DFT results

[r2SCAN] Hf4Rh5Y [P4/mmm]: modulus of elasticity in shear = 36.0 GPa, Young's modulus E = 100 GPa, Poisson's ratio ν = 0.39, crystallographic density Dx = 12.2 g/cm³, bulk modulus of elasticity = 158 GPa, A^U = 3.1
[r2SCAN] C2In2NbTa3 [P3m1]: modulus of elasticity in shear = 109 GPa, Young's modulus E = 274 GPa, Poisson's ratio ν = 0.25, crystallographic density Dx = 11.8 g/cm³, bulk modulus of elasticity = 183 GPa, A^U = 0.10
[r2SCAN] BiMnS5Sr2 [Cmc2_1]: modulus of elasticity in shear = 20.4 GPa, Young's modulus E = 53.5 GPa, Poisson's ratio ν = 0.31, crystallographic density Dx = 4.50 g/cm³, bulk modulus of elasticity = 46.3 GPa, A^U = 0.89
[r²SCAN+rVV10] C3H12Ga2N2Se7 [P2_1]: modulus of elasticity in shear = 7.9 GPa, Young's modulus E = 20.7 GPa, Poisson's ratio ν = 0.31, crystallographic density Dx = 3.40 g/cm³, bulk modulus of elasticity = 17.7 GPa, A^U = 0.63
[r2SCAN] Ca9Fe2N8 [C2/m]: modulus of elasticity in shear = 35.8 GPa, Young's modulus E = 88.9 GPa, Poisson's ratio ν = 0.24, crystallographic density Dx = 2.98 g/cm³, bulk modulus of elasticity = 49.9 GPa, A^U = 1.3
[r2SCAN] PbCuF6 [P-1]: modulus of elasticity in shear = 21.2 GPa, Young's modulus E = 49.5 GPa, Poisson's ratio ν = 0.17, crystallographic density Dx = 5.79 g/cm³, bulk modulus of elasticity = 21.0 GPa, A^U = 3.8
[r2SCAN] B6Rh12Zn [Im-3]: modulus of elasticity in shear = 72.2 GPa, Young's modulus E = 196 GPa, Poisson's ratio ν = 0.36, crystallographic density Dx = 10.4 g/cm³, bulk modulus of elasticity = 233 GPa, A^U = 0.01
[r²SCAN+rVV10] C26H29HgNO3 [P1]: modulus of elasticity in shear = 5.4 GPa, Young's modulus E = 14.0 GPa, Poisson's ratio ν = 0.29, crystallographic density Dx = 1.88 g/cm³, bulk modulus of elasticity = 10.6 GPa, A^U = 3.6